First-principles data

Zn2PtO4 [Imma, no. 74] by r²SCAN → magnetic moment per atom 0.00 μB/atom
Gd2Cr3Pt15 [R-3m, no. 166] by r²SCAN → E_form -0.56 eV/atom